DFT results

* α-cristobalite SiO2(101) with 4.9 single silanols per nm², band of the O-H stretch of weakly hydrogen-bonded OH bonded to Si (2 modes per cell) at the reacting site before the step Mo(CO)6 → Mo(CO)5* + CO, 1.6 nm² cell: DFT (PBEsol) (remark: not checked against measurements; rough, from few k-points) infrared intensity per cell, sum of the two in-plane polarizations 1000 km/mol
* clean Si(111)-2×2 with adatoms, band of the rock of BH3 bonded to Si (2 modes per cell) at the reacting site after the step B2H6(g) → BH3* + BH3(g) (at an adatom and the nearest rest atom (bare Si and bare Si)), 1.5 nm² per periodic cell: DFT (PBEsol) (remark: not checked against measurements; the product may have lower forms) IR band intensity per simulation cell (electric field along the surface normal) 0.1 km/mol
* OH-covered monoclinic HfO2(-111) (2.3 terminal OH nm⁻², 2.3 bridging OH nm⁻², 2.3 H2O nm⁻²), band of the bend of OH bonded to two Hf (mixed with the wag of OH2 bonded to Hf; bend of OH bonded to Hf; the lower in wavenumber of 2 such; 5 modes per cell), 1.3 nm² per periodic cell: DFT (PBEsol) (remark: not checked against measurements; rough, from few k-points) infrared intensity per cell, sum of the two in-plane polarizations 530 km/mol
* β-Si3N4(0001) with 6.0 NH2 and 6.0 NH per nm², band of the Mo-N stretch of N bonded to Mo and Si (mixed with the twist of NH2 bonded to two Si; Si-N stretch of N bonded to Mo and Si; one mode per cell) at the reacting site before the step N-MoF5* + NH3 → N-MoF4(NH2)* + HF (earlier: MoF6 binds at N-H and loses F as HF; one surface proton had also moved), 1.5 nm² cell: DFT (PBEsol) (remark: not checked against measurements; rough, from few k-points) infrared intensity per cell, sum of the two in-plane polarizations 37 km/mol